Simulation summary

According to DFT (LDA), ScGaIn2O6 [R3, no. 146] (remark: doubtful) has a hole mass (harmonic mean over directions) of 1.951 m_e.
According to DFT (LDA), a free-standing 2D crystal of ordered GeSb2Se1.5Te2.5 [Cm, no. 8] (number of layers: 1) has a hole mass (harmonic mean over directions) of 0.379 m_e.
At the PBE+D3(BJ) level, a free-standing 2D crystal of bismuthinite (Bi2S3) (2 ML) shows a hole mass (harmonic mean over directions) of 3.910 m_e.
According to DFT-r2SCAN, ordered Mg0.25Zn0.25Cd0.5O [Amm2, no. 38] has a hole mass (harmonic mean over directions) of 0.552 m_e and an energy of mixing from MgZn3O4 and MgCd3O4 in the Amm2 structure of -0.384 meV/atom.
According to r2SCAN+D3(BJ), a free-standing 2D crystal of 4H-PbI2 (number of layers: 1) has a hole mass (harmonic mean over directions) of 1.205 m_e.
At the DFT-PBE level, ordered Li2HfMo0.5W0.5O6 [C2, no. 5] (remark: doubtful) shows a hole mass (harmonic mean over directions) of 2.110 m_e.
According to GLLB-SC, TiSn2S6 [C2/m, no. 12] has a hole mass (harmonic mean over directions) of 0.561 m_e.
According to PBE+D3(BJ), Sc2BiSbSe4Te2 [Cm, no. 8] has a hole mass (harmonic mean over directions) of 0.212 m_e.
According to DFT-r2SCAN, Ga5AlSb3P3 [Cm] has a hole mass (harmonic mean over directions) of 0.124 m_e.
At the WC level, SrCa2AsBr3 [P4/mmm, no. 123] shows a hole mass (harmonic mean over directions) of 0.324 m_e.
According to DFT (LDA), Li12Cl9IBr2 [C2/m] has a hole mass (harmonic mean over directions) of 0.700 m_e and an energy of mixing from Li4Cl3Br and Li4Cl3I in the R-3m structure of 1.929 meV/atom.
At the DFT-PBE level, Ga2CS [R3m, no. 160] shows a hole mass (harmonic mean over directions) of 0.261 m_e, a shear modulus (Hill average) of 50.13 GPa, a Young's modulus (Hill average) of 124.9 GPa, an elastic constant C11 of 203.7 GPa and an elastic constant C12 of 59.84 GPa.
According to LAK, ordered MgGeAs0.5P1.5 [C2, no. 5] has a hole mass (harmonic mean over directions) of 0.307 m_e.
At the DFT (LDA) level, Ti4N4Cl3Br [Fmm2] (remark: doubtful) shows a hole mass (harmonic mean over directions) of 0.268 m_e.
At the MS2 level, a sheet of GaS [P63mc] (3 layers) shows a hole mass (harmonic mean over directions) of 5.057 m_e.
At the DFT-r2SCAN level, HgIn2Se4 [C2, no. 5] shows a hole mass (harmonic mean over directions) of 0.270 m_e.
According to DFT-PBEsol, MgAlInTiN4 [P3m1, no. 156] has a hole mass (harmonic mean over directions) of 0.582 m_e, a shear modulus (Hill average) of 61.96 GPa, a Young's modulus (Hill average) of 165.5 GPa, a highest zone-centre vibration of the computed cell of 672.8 cm⁻¹, an energy of mixing from MgIn2TiN4 and MgAl2TiN4 in the P-6m2 structure of 23.31 meV/atom and a Poisson's ratio (Hill average) of 0.336.
At the DFT-PBEsol level, ordered Hf0.5Ti0.5S2 [Pc, no. 7] shows a hole mass (harmonic mean over directions) of 0.425 m_e.
At the RPBE level, ordered In0.2Ga0.4Al0.4As [Imm2, no. 44] shows a hole mass (harmonic mean over directions) of 0.177 m_e.
According to DFT (LDA), wurtzite-stannite Cu2MnGeS4 (remark: doubtful: the gap is so narrow that the bands may be inverted) has a hole mass (harmonic mean over directions) of 0.385 m_e.
At the PBE+D3(BJ) level, a sheet of HfZrS4 [P21/m] (1 layer) shows a hole mass (harmonic mean over directions) of 0.255 m_e.
At the DFT-PBEsol level, ordered Na0.5Li0.5Ta0.5Nb0.5O3 [R3, no. 146] (remark: doubtful) shows a hole mass (harmonic mean over directions) of 2.969 m_e.
At the PBE+D3(BJ) level, ordered In0.5Al0.5Te [P-6m2, no. 187] shows a hole mass (harmonic mean over directions) of 0.227 m_e, a shear modulus (Hill average) of 15.32 GPa, a Young's modulus (Hill average) of 38.08 GPa, an elastic constant C11 of 60.87 GPa, an elastic constant C12 of 19.27 GPa and an elastic constant C13 of 11.14 GPa.
According to DFT-r2SCAN, CsRbNa4B2O6 [Pmm2] has a hole mass (harmonic mean over directions) of 2.725 m_e.
According to DFT-PBEsol, K2PdF6 [Fm-3m, no. 225] (remark: doubtful) has a hole mass (harmonic mean over directions) of 4.880 m_e.
According to DFT-PBE, ordered MgSn0.5Si0.5N2 [I-4, no. 82] has a hole mass (harmonic mean over directions) of 1.074 m_e.
At the rSCAN level, ordered Sn0.5Ge0.5Se0.75Te0.25 [Pm, no. 6] shows a hole mass (harmonic mean over directions) of 0.270 m_e.
At the optB88-vdW level, a free-standing 2D crystal of ordered W0.75Mo0.25S1.5Se0.5 [Cm, no. 8] (number of layers: 1) shows a hole mass (harmonic mean over directions) of 0.509 m_e.
At the rSCAN level, Ca4BiSbO [Cmcm] shows a hole mass (harmonic mean over directions) of 0.255 m_e.
According to DFT-PBE, YAlO3 [R-3c] has a hole mass (harmonic mean over directions) of 0.955 m_e.
At the PBE+D3(BJ) level, SeS2 [C2, no. 5] shows a hole mass (harmonic mean over directions) of 0.457 m_e.
At the PBE+D3(BJ) level, WMo3Se6Te2 [Pm] (remark: doubtful) shows a hole mass (harmonic mean over directions) of 1.077 m_e.